Relaxed structures from a DFT study of the gas-phase protolysis Cu(hfac)(vtms) + HI → Cu(vtms)I + Hhfac; Hhfac: hexafluoroacetylacetone (enol), hfac: hexafluoroacetylacetonate, vtms: vinyltrimethylsilane, SiC5H12

They can include metastable forms and fragments. Learned potentials proposed many of the starting structures.

A free molecule (5 C, 1 Cu, 12 H, 1 I and 1 Si atoms, singlet), relaxed in ωB97X-D3(BJ):
20
pbc="F F F"
Cu -0.79 0.141 2.311
C -0.976 1.887 1.157
H -1.925 1.669 0.651
H -0.977 2.758 1.823
C 0.175 1.221 0.828
H 1.106 1.587 1.285
Si 0.306 -0.144 -0.479
C -1.412 -0.779 -0.844
H -1.873 -1.232 0.049
H -2.078 0.014 -1.218
H -1.359 -1.561 -1.619
C 1.076 0.621 -2.002
H 0.447 1.432 -2.403
H 1.199 -0.136 -2.792
H 2.071 1.039 -1.779
C 1.394 -1.493 0.208
H 0.944 -1.954 1.102
H 1.545 -2.284 -0.544
H 2.386 -1.101 0.487
I -1.259 -1.685 3.778

The products' complex (10 C, 1 Cu, 6 F, 14 H, 1 I, 2 O and 1 Si atoms, singlet), relaxed in ωB97X-D3(BJ):
35
pbc="F F F"
Cu -2.004 0.86 0.844
C -2.314 2.566 -0.363
H -3.26 2.274 -0.833
H -2.349 3.457 0.275
C -1.132 1.958 -0.695
H -0.217 2.403 -0.282
Si -0.975 0.566 -1.964
C -0.038 -0.861 -1.199
H 0.074 -1.668 -1.942
H 0.972 -0.56 -0.883
H -0.573 -1.283 -0.333
C -2.688 0.019 -2.461
H -3.251 -0.369 -1.597
H -2.618 -0.792 -3.204
H -3.267 0.838 -2.917
C -0.017 1.244 -3.419
H 0.127 0.465 -4.185
H -0.546 2.088 -3.888
H 0.978 1.597 -3.106
O 0.133 0.49 1.958
C 1.343 0.348 1.843
C 2.049 -0.897 2.01
H 3.131 -0.932 1.907
C 1.366 -2.043 2.289
O 0.078 -2.208 2.453
C 2.101 -3.379 2.447
F 3.423 -3.237 2.273
F 1.654 -4.261 1.542
F 1.892 -3.884 3.669
C 2.193 1.583 1.44
F 2.49 1.507 0.124
F 3.348 1.628 2.121
F 1.53 2.721 1.651
I -3.19 -0.864 2.069
H -0.443 -1.376 2.358
